Formula; Space group; Theory; Result
BaSrMg4; Imm2, #44; DFT-PBEsol; "DOS within ~0.2 eV of EF 0.903 states/eV per atom; Hill shear modulus 9.57 GPa; Hill Young's modulus EH 25.16 GPa; Drude ħω_p (rms average over x, y and z) 3.238 eV; product of resistivity and electron mean free path, averaged over directions 21.50 10⁻¹⁶ Ω m²; Poisson's ratio (Hill) 0.315"
GaAl3N3Sb; P3m1, #156; r2SCAN+rVV10; DOS within ~0.2 eV of EF 0.126 states/eV per atom
Sn3Te; P4/mmm; MS0; calculated band gap Eg 0.00 eV
CdHg3Se2Te2; Cmm2; revM06; calculated minimum vertical band gap 1.506 eV